formula	symmetry	system	theory	remark	result
beta-Ga2O3	C2/m	Be on Ga's site next to Fe on Ga's site, charge 0, at a 6-fold site of Ga and a 4-fold site of Ga, C1 symmetry, local vibrational mode: the highest of 2	RPBE at r²SCAN's lattice	its lab check passed, but had no case like this	harmonic frequency 871 cm-1
α-cristobalite SiO2 (101) with a trimethylsiloxy grafting density of 2.4 nm⁻² and a surface OH density of 2.4 nm⁻²	-	reacted NiCp2 (turned into C11H13Ni (with CH3 from the slab, on Si)), coverage 0.61 per nm²	r²SCAN on r²SCAN+rVV10 geometries	one of several forms of this termination; other products may be lower	change in vacuum level on adsorption (after minus before) 0.05 eV
CdTe (F-43m) at a substitutional Sb doping level of 4.5×10²⁰ cm⁻³ (Te-site dopant fraction x = 3.12%)	-	periodic array of neutral dopants, at the undoped r2SCAN+rVV10 lattice, no spin-orbit coupling	LAK on r²SCAN geometries	not checked against measurements	average energy of the Sb p states in the valence band relative to the VB edge -0.27 eV; bottom of the Sb p level in the valence band (above the valence band edge) -0.42 eV; top of the Sb p level in the valence band above the valence band edge -0.14 eV; filling of the Sb p level in the valence band 98 %; share on Sb of the Sb p level in the valence band 29 %
wurtzite GaN with Be on 4.17% of the cation sites and Ge on 4.17% of the cation sites	-	stress-free, one quasi-random Ga44Be2Ge2N48 cell	HSE	not checked against measurements	k_t² 1.4 %
fluorinated (111)-oriented slab of bixbyite In2O3 with 3.4 × 10¹⁴ fluorine atoms per cm²	-	ligand transfer F* + Hacac → acac* + HF, which hands acac to a top In atom (originally bonded to 3 O and 3 F), 1.78 nm² cell	ωB97M-V//r²SCAN+rVV10	not checked against measurements	energy of the lowest-energy bound state located relative to the separated reactants -1.48 eV
ferroelectric orthorhombic HfO2	-	C substitutional on O, charge +1, at a 4-fold site of O, C1 symmetry	HSE06 at r²SCAN's lattice	-	C-O bond distance at the defect site 1.433 Å
MoP	P-6m2	dissolved Bi, rich limits set by the pure elements or spontaneous vacancies, ignoring other compounds	RPBE on r²SCAN geometries	the same calculation in r2SCAN missed its lab check; this route is in doubt	activation energy for Mo-vacancy-mediated diffusion at equilibrium under Mo-rich conditions, referenced to the most stable site 7.87 eV; P-rich equilibrium activation enthalpy of diffusion via V_Mo, with its most stable site as the zero of energy 4.15 eV
Si30B8O72 model of borosilicate glass with four B for every 15 Si	-	one N2 molecule, at one cell's bottleneck, in a ring of 6 Si, 2 B and 8 O atoms, centred 2.04 Å from the nearest atom of the undisturbed glass, closest contact N to O 2.47 Å, at the transition state	r²SCAN+rVV10	the glass is a bond-switching model	harmonic vibrational frequency of the guest's highest mode with the glass atoms frozen 2480 cm-1; 2nd largest harmonic wavenumber of the guest species with the host immobilized 310 cm-1; 3rd highest harmonic vibrational wavenumber of the guest in the rigid glass 270 cm-1; harmonic wavenumber ν̃ of the 4th highest guest mode in a rigid glass matrix 210 cm-1; harmonic wavenumber ν̃ of the 5th highest guest mode in a rigid glass matrix 150 cm-1
Si2N2O	Cmc21	B substitutional on Si paired with a N-on-O antisite, charge +1, spin 1/2, about C1 symmetry, nucleus: N with 3 Si at 1.66 to 1.75 Å, 2.99 Å from the atom with the most spin	DD-PBE0 on HSE06 geometries	-	¹⁴N isotropic hyperfine coupling constant 1.44 MHz; dipolar hyperfine coupling T of ¹⁴N (A∥ = A_iso + 2T) 0.80 MHz; CQ(¹⁴N) -2.18 MHz; integrated spin magnetization in the atom's Voronoi volume 0.012 electrons
Si2H6(ads) → SiH3SiH2(ads) + H(ads) on Mo(321) at a Si precoverage of 5.4 nm⁻²	-	1.11 nm² cell	optB88-vdW//rev-vdW-DF2	the same calculation in rev-vdW-DF2 missed its lab check on clean surfaces' barriers; an adsorbate has partly split; it may split as it lands	energy barrier for the surface reaction from the adsorbed initial state 0.18 eV
cyclopentadiene dehydrogenation (CpH* → (Cp)* + H*) on Rh(100)	-	-	optB88-vdW//rev-vdW-DF2	the same calculation in rev-vdW-DF2 missed its lab check	energy barrier for the surface reaction from the adsorbed initial state 0.26 eV; transition-state level on the energy profile, with the gas-phase reactant as zero -2.27 eV
clean Si(001)-2×1	-	band of the bend of SiH bonded to three Si (2 modes per cell) at the reacting site after the step GeH3CH3(g) → GeH2CH3* + H* (at the two atoms of one dimer (bare Si and bare Si)), 2.4 nm² cell	r²SCAN+rVV10	not checked against measurements; the product may have lower forms	out-of-plane IR intensity per cell 0.6 km/mol
Nb	Im-3m	K migration by the vacancy mechanism, on Nb's site, paired with a vacancy of Nb	r²SCAN	-	q_Bader(K) at the transition state 0.45 e; local magnetic moment on K in the transition state 0 Bohr magnetons; saddle-point relaxation volume 4.0 Å³; d_min(K-Nb) at the TS 2.99 Å
amorphous InGaZn4O7 with an amorphous HfO2 overlayer	-	O atom (bonded to 1 H at 0.97 Å, 1 Zn at 1.96 Å and 1 Hf at 2.18 Å; bonded to the added H; 0.7 Å into the amorphous InGaZn4O7 from the interface) at an O vacancy with added 2 H (charge +4; 2.0 Å into the amorphous InGaZn4O7 from the interface) in a stack	r²SCAN ΔSCF on HSE06 geometries	atoms' shifts narrowly missed their lab check; one small model of the interface; includes a wider rearrangement of the stack; the passivant doesn't stay bonded at the defect	ΔBE (O 1s, same atom, with defect minus without) 2.34 eV
the gas-phase protolysis MoH2(EtCp)2 + HCl → MoH2(EtCp)Cl + EtCpH	-	EtCpH: 1-ethylcyclopentadiene	ωB97X-D3(BJ)	-	S(products) − S(reactants) at 298 K and 1 bar 65.1 J/(mol K); vibrational zero-point term in ΔrH 4.9 kJ mol⁻¹
amorphous Ga-Zn mixed oxide with a molar Ga-to-Zn ratio of 1:2	-	O atom (neighbours Ga at 1.89 Å (which has 3 O), Ga at 1.89 Å (5 O), Zn at 1.96 Å (4 O); 3.18 Å from the defect) at an O vacancy (charge 0; the missing O was bonded to 2 Ga and 1 Zn; nearest metals Zn at 1.5 Å, Ga at 1.9 Å, Ga at 2.4 Å, Ga at 2.9 Å and Zn at 3.2 Å)	r²SCAN	not checked against measurements; a learned potential made the glass; includes a lasting rearrangement of the glass; with the core hole its sign may differ	initial-state O 1s core-level binding energy shift relative to the O average in the defect-free film -0.57 eV; initial-state contribution to the O 1s binding energy shift, referenced to the same atom with no defect present -0.84 eV
an interstitial O2 molecule in amorphous In-Ga-Zn oxide (In:Ga:Zn = 4:2:3)	-	at a site beside a void where it rests at charge 0 as a triplet O2 molecule, with O bonded to Zn at 2.32 Å, Zn at 2.37 Å, and O bonded to Zn at 2.23 Å, Fermi level at the conduction band minimum, against O2 gas	HISS	a learned potential made the glass; not checked against measurements, and a related check on crystals missed; without dispersion; one site in one model; includes a lasting rearrangement of the glass	formation energy at charge -1 0.20 eV
amorphous In-Zn mixed oxide with a molar In-to-Zn ratio of 1:1	-	In atom (with a share of the trapped electrons; neighbours O at 2.13, 2.18, 2.22, 2.25 and 2.62 Å; nearest metal Zn at 2.74 Å; 1.96 Å from the defect) at an O vacancy (charge 0; the missing O was bonded to 3 In and 1 Zn; nearest metals Zn at 1.6 Å, In at 2.0 Å, In at 2.0 Å, In at 2.9 Å and In at 3.1 Å)	HSE06 on r²SCAN geometries	such values missed their lab check, which had only other elements; a learned potential made the glass	C_Q(¹¹⁵In) 258 MHz; EFG asymmetry parameter η 0.67
bare GaN(10-10)	-	surface Ga atom (bonded to 3 N, and to F of the adsorbate; 0.2 Å below the adsorbate-free surface's top heavy atom) beside reacted hexafluoroacetylacetone (enol) (split into C5HF6O2 (on Ga and N) and H (on N)), coverage 1.01 per nm²	HSE06 ΔSCF on r²SCAN+rVV10 geometries	its lab check passed, but had no case like this; its calibration, in a metal, may not carry over; other products may be lower	EB(Ga 2p3/2) (adsorbate-free surface E_vac = 0, calibrated to one experimental line) 1122.98 eV
clean hexagonal La2O3(0001)	-	I atom (in H2ISi; bonded to Si, and to La of the surface) of reacted SiH2I2 (split into H2ISi (on La and O) and I (on La)), coverage 0.83 per nm²	r²SCAN on r²SCAN+rVV10 geometries	other products may be lower; a little less sure, as it converged slowly	Bader charge of I with the core hole (hole charge included) 0.11 e; screening electrons gained by the adsorbate with the core hole (Bader count, which overstates charge transfer) 0.16
Zn substituting for Si at the (011) twin boundary in MnP-type NiSi	-	3.01 solute atoms per nm²	PBEsol + Landauer transport	the same calculation in r2SCAN missed its lab check on pure metals' clean boundaries; the solute hardly binds there; the solute's site lies off the boundary plane; may not be converged	increase in resistance-area product over the clean boundary 0.92 fΩ m²; area-specific resistance 2.70 fΩ m²; average reflection probability R 60.6 %; area-normalised Landauer conductance, G/A 0.2245 ×10¹⁵ S/m²
otherwise H-terminated diamond (111) surface	-	reaction H(g) + F* → HF(g) (abstraction by a radical) at a surface C atom, a neighbouring C bears H, 0.88 nm² cell	RPBE//r²SCAN+rVV10	r2SCAN+rVV10 missed its lab check on barriers	activation barrier relative to the adsorbed state 0.62 eV; ETS − E(separated reactants) 0.66 eV; barrier for the back reaction of the adsorbed products 1.79 eV; effective energy barrier including the desorption step (largest climb from any state to any later state) 0.66 eV
CH adsorbate on the Al termination of θ-CuAl2(001) with an existing nitrogen adlayer of 5.5 atoms nm⁻²	-	1.46 nm² cell	RPBE//rev-vdW-DF2	the same calculation in rev-vdW-DF2 missed its lab check on clean surfaces; the surface itself rearranges	formation energy referenced to gas-phase CH4 and H2 1.23 eV; coverage-induced change in adsorption energy from the clean surface (positive if weaker) 0.25 eV
Fe replacing Zn at the 180° (21-30) DW in wurtzite-phase ZnO	-	an IDB* with a kink every 2½ cells, whose step moves those kinks, charge +1, one defect per 89 Å² of wall	LDA on r²SCAN+rVV10 geometries	not checked against measurements; uncorrected for its images' field, which can attract the wall	barrier to the wall stepping through the defect in the more favourable direction 0.514 eV; activation energy of the single wall step that crosses the defect, taken in the harder direction 0.516 eV; overall energy barrier for the domain wall to pass the defect, easier direction 0.604 eV; overall DW propagation barrier across the defect site (harder direction) 0.604 eV
Al3Ru2	I4/mmm	Y substitutional on Al, the lowest of the inequivalent sites	PBEsol on r²SCAN geometries	not checked against measurements	dissolution energy of Y with elemental bulk Y and Al as reference states 1.36 eV
RuF2(ads) → RuF(ads) + F(ads) on RuAl(110) with mixed Al/Ru termination	-	-	optB88-vdW//rev-vdW-DF2	this method puts whole depositions too far uphill	energy change of the surface reaction, each species adsorbed on its own -0.09 eV
Si•(Si₂Ge) dangling bond near the SiO2/Si0.5Ge0.5(001) interface with the Si0.5Ge0.5 held to the Si in-plane lattice	-	0.8 Å into the Si0.5Ge0.5 from interface 2, total charge 0, reaction: Si• + HCl → Si-Cl + H	r²SCAN+rVV10	one path at one site in one model; not checked against measurements	reaction energy for infinitely separated reactants and products 0.92 eV
wurtzite AlN	P63mc	Zr substitutional on Al paired with a N monovacancy, charge -1, spin 1/2, about Cs symmetry	r²SCAN on HSE06 geometries	-	integrated spin density summed over all Al sites 0.41 electrons; integrated spin density summed over all N sites 0.24 electrons; integrated spin density summed over all Zr sites 0.35 electrons
Sc/Mo co-substituted Pca2₁ Hf0.5Zr0.5O2 (Sc on 12.5% of cation sites, Mo on 6.25% of cation sites)	-	stress-free, one quasi-random Hf13Zr13Sc4Mo2O64 cell, uniform polarization reversal with the polar and spacer layers swapping roles	GGA-PBEsol	the same calculation in r2SCAN+rVV10 missed its lab check; another path to the same state is lower; real films switch at far lower fields	theoretical intrinsic coercivity from the steepest slope of the polarization-reversal path, forward 10.4 MV/cm; intrinsic switching field from the maximum slope of the energy path, backward 12.2 MV/cm
gaseous BF(OH2)	-	name: aquafluoroboron	binary-encounter-Bethe (BEB) theory on Hartree-Fock orbitals with an ωB97M-V threshold	this method missed its lab check	maximum of the total ionization cross section σ_ion(E) for electron collisions 5.03 Å²
AlGa7As8	F-43m	interstitial N, an ordered alloy	HSE	-	d_min(N–As), q = 0 1.81 Å; d_min(N–Al), q = -1 1.82 Å
a-In–Ga–Zn–O with cation ratio In:Ga:Zn = 2:3:1	-	Ga atom (bonded to 4 O; 4.00 Å from the defect) at an O vacancy holding one H (charge +1; as H on metal; the missing O was bonded to 2 In and 2 Ga; nearest metals Ga at 1.9 Å, Ga at 2.2 Å, In at 2.4 Å, In at 2.4 Å and Zn at 3.5 Å)	HSE06 on r²SCAN geometries	such values missed their lab check; a learned potential made the glass	NQCC C_Q for Ga-71 17.5 MHz